First-principles data

1. VCrW (space group I4mm): DFT-PBEsol minimum optical phonon frequency ω_min at the Γ point (imaginary modes negative) 214.5 1/cm
2. Pd3CuNi2In6 (space group R-3): SevenNet-l3i5 (machine-learned potential) minimum optical phonon frequency ω_min at the Γ point (imaginary modes negative) 21.21 1/cm
3. ZrNbAl4 (space group F-43m), (001) biaxial strain, ε = +0.5%: DFT-HSE06 minimum optical phonon frequency ω_min at the Γ point (imaginary modes negative) 137.8 1/cm
4. AgInSeTe (space group I2_12_12_1): DFT-PBEsol minimum optical phonon frequency ω_min at the Γ point (imaginary modes negative) 26.32 1/cm, mean phonon thermal conductivity κ_ph at a temperature of 300 K 1.484 W m⁻¹ K⁻¹, isotropic average of the lattice thermal conductivity tensor at 300 K in the absence of isotopic disorder 1.487 W m⁻¹ K⁻¹
5. GaAl5N3As3 (space group P3m1): DFT-PBEsol minimum optical phonon frequency ω_min at the Γ point (imaginary modes negative) 43.93 1/cm
6. NbCoGa2 (space group P4/mmm): DFT-PBEsol minimum optical phonon frequency ω_min at the Γ point (imaginary modes negative) 119.7 1/cm
7. Zr4CN (space group Cmmm): PET-OMAD-S (machine-learned potential) minimum optical phonon frequency ω_min at the Γ point (imaginary modes negative) 33.72 1/cm
8. NaRhSe2 (space group P-3m1): PET-OMat-S (machine-learned potential) minimum optical phonon frequency ω_min at the Γ point (imaginary modes negative) 110.6 1/cm
9. ordered In0.75Ga0.25P0.5Sb0.5 (space group R3m), +3.6% (0001) biaxial strain, out-of-plane dimension fixed: DFT-r2SCAN minimum optical phonon frequency ω_min at the Γ point (imaginary modes negative) 34.35 1/cm
10. ordered TiSi0.5Ge0.5 (space group Cmmm): DFT-PBEsol minimum optical phonon frequency ω_min at the Γ point (imaginary modes negative) 69.12 1/cm
11. Ag3VTe4 (space group P-43m), (110) biaxial strain, ε = +1%: PET-OMat-S (machine-learned potential) minimum optical phonon frequency ω_min at the Γ point (imaginary modes negative) 34.58 1/cm
12. cubic perovskite calcium zirconium oxide: DFT-r2SCAN minimum optical phonon frequency ω_min at the Γ point (imaginary modes negative) -172.4 1/cm, mean high-frequency relative permittivity 4.228, mean long-wavelength refractive index 2.056, Δn (n_e − n_o) 0.000; vs experimental value: CaZrO3 (orthorhombic perovskite, Pnma): refractive index 2.06 (at 589 nm, greatest principal value)
13. RhGeO4 (space group Cmmm), [010] axis strained uniaxially by -1%: DFT-HSE06 minimum optical phonon frequency ω_min at the Γ point (imaginary modes negative) 144.0 1/cm
14. TiRuAl4 (space group Amm2): DFT-PBEsol minimum optical phonon frequency ω_min at the Γ point (imaginary modes negative) 150.1 1/cm, EPC constant λ 0.267, electronic mean free path ℓ at 300 K 7.973 nm
15. TaNi2As2 (space group P-3m1): DFT-PBEsol minimum optical phonon frequency ω_min at the Γ point (imaginary modes negative) 92.14 1/cm
16. PdFeOTe (space group P4/nmm): DFT-PBEsol minimum optical phonon frequency ω_min at the Γ point (imaginary modes negative) 35.10 1/cm
17. Mg3ZnO (space group Pm-3m): SevenNet-0 (machine-learned potential) minimum optical phonon frequency ω_min at the Γ point (imaginary modes negative) 79.40 1/cm
18. CaCdAsH (space group P6_3mc), +1.5% axial strain along [11-20] at fixed cross-section: r2SCAN+D3(BJ) minimum optical phonon frequency ω_min at the Γ point (imaginary modes negative) 60.66 1/cm, mean high-frequency relative permittivity 8.200, mean long-wavelength refractive index 2.864
19. γ-H4NBr (space group P4/nmm), +0.75% uniaxial strain along [100]: rVV10 minimum optical phonon frequency ω_min at the Γ point (imaginary modes negative) 73.85 1/cm
20. GaAl2Sb3 (space group P31m): DFT-PBEsol minimum optical phonon frequency ω_min at the Γ point (imaginary modes negative) 41.57 1/cm, mean phonon thermal conductivity κ_ph at a temperature of 300 K 26.93 W m⁻¹ K⁻¹, phonon thermal conductivity κ_ph in the plane normal to c at 300 K 26.30 W m⁻¹ K⁻¹, c-axis component of the lattice thermal conductivity tensor at 300 K 28.19 W m⁻¹ K⁻¹, isotropic average of the lattice thermal conductivity tensor at 300 K in the absence of isotopic disorder 27.45 W m⁻¹ K⁻¹
21. RbMgSbI6 (space group P312), at 8 GPa: BEEF-vdW minimum optical phonon frequency ω_min at the Γ point (imaginary modes negative) -42.18 1/cm
22. BeCdSi2As4 (space group I-4): WC minimum optical phonon frequency ω_min at the Γ point (imaginary modes negative) 70.58 1/cm
23. Cd4Hg2S3TeSe2 (space group Cm), -2.4% biaxial strain in the (001) plane: DFT-PBEsol minimum optical phonon frequency ω_min at the Γ point (imaginary modes negative) 20.75 1/cm
24. Ag2Sb (space group Fm-3m): MACE-MPA-0 (machine-learned potential) minimum optical phonon frequency ω_min at the Γ point (imaginary modes negative) 78.49 1/cm